{"compound": "amorphous Zr0.7Sc0.3O1.13N0.48 on GaN", "method": "r2SCAN with hybrid band edges", "remark": "a learned potential made the glass", "valence band discontinuity (barrier for holes) [eV]": -0.176}
{"compound": "amorphous Ti0.6Sn0.4O2 on GaN", "method": "r2SCAN with hybrid band edges", "remark": "a learned potential made the glass", "valence band discontinuity (barrier for holes) [eV]": 1.175}
{"compound": "La3Mo/a-SiO2", "method": "r2SCAN with HSE06 band edges", "remark": "a learned potential made the glass; doubtful", "Schottky barrier to the valence band [eV]": 6.037}
{"compound": "crystalline Mo3Al/a-Al2O3, interfacial oxygen 2 nm⁻²", "method": "r2SCAN with HSE06 band edges", "remark": "a learned potential made the glass; doubtful", "Schottky barrier to the valence band [eV]": 4.154}